Simulation summary

rock-salt AlN co-doped with 16.7 at.% Zn and 16.7 at.% Si (cation basis), no applied stress, one SQS realization with cell contents Al32Zn8Si8N48 | r²SCAN+rVV10 (remark: not checked against measurements) | lattice constant a 4.056 Å
polar o-Hf0.5Zr0.5O2 with 18.8% of the cations replaced by Bi and 4.69% of the O sites left vacant as compensation, no applied stress, one SQS realization with cell contents Hf13Zr13Bi6O61 | DFT-LDA (remark: not checked against measurements) | lattice constant a 5.251 Å | lattice constant b 5.080 Å | lattice constant c 5.105 Å
fluorite-type PtSn2 (space group Fm-3m) | DFT (PBEsol) | lattice constant a 6.455 Å [experimental value: a = 6.426 Å (fluorite or antifluorite type)]
Sn-doped Sr2TiO4 (Ruddlesden-Popper phase, 1 Ti replaced per 4 formula units), SG P4/m, stress = 0, ideal RP axes a ≤ b | DFT (PBEsol) (remark: not checked against measurements) | lattice constant a 3.908 Å | lattice constant b 3.908 Å | lattice constant c 12.565 Å | volume per formula unit 95.96 Å³ | mean bond angle at the anions that join octahedra 174.2 degrees
wurtzite AlN co-doped with Sr (25% of cation sites) and Hf (25% of cation sites), no applied stress, one SQS realization with cell contents Al24Sr12Hf12N48 | DFT (PBEsol) (remark: not checked against measurements) | lattice constant a 3.451 Å | lattice constant c 5.255 Å
ZrO2 in the polar orthorhombic Pca2_1 structure with Y replacing 6.25% and Sc replacing 6.25% of the cations, charge-balanced by vacancies on 3.12% of the O sites, no applied stress, one SQS realization with cell contents Zr28Y2Sc2O62 | r²SCAN+rVV10 (remark: not checked against measurements; a more distorted form of the stress-free polar phase is lower) | lattice constant a 5.263 Å | lattice constant b 5.075 Å | lattice constant c 5.121 Å
polar orthorhombic (Pca21) ZrO2 with Sc on 6.25% of the cation sites and compensating vacancies on 1.56% of the O sites, (111) film at -3% biaxial strain, one quasi-random Zr30Sc2O63 cell | r2SCAN meta-GGA (remark: not checked against measurements) | lattice constant a 5.204 Å | lattice constant b 5.017 Å | lattice constant c 5.071 Å
layered hexagonal (held flat) GaN with Y on 33.3% of the cation sites, stress-free, one quasi-random Ga32Y16N48 cell | r2SCAN meta-GGA (remark: not checked against measurements) | lattice constant a 3.542 Å | lattice constant c 4.843 Å